Simulation summary

Crystal  Symmetry  Method  Result
BiCdFO2  P2_1/m  r2SCAN+rVV10  in-plane me* 1.1 m_e; conduction-band density-of-states effective mass 1.5 m_e; effective conduction band density of states (300 K) 4.5e+19 per cm³; energy offset of the second conduction band from the first 1.20 eV; effective mass of holes 1.7 m_e; hole mass mh along the layers 1.4 m_e
AgAmBr6  C2/m  r2SCAN+rVV10  in-plane me* 6.6 m_e; conduction-band density-of-states effective mass 8.9 m_e; effective conduction band density of states (300 K) 6.6e+20 per cm³; energy of the next same-spin conduction band above the lowest conduction band 0.00 eV; effective mass of holes 2.7 m_e; hole mass mh along the layers 1.9 m_e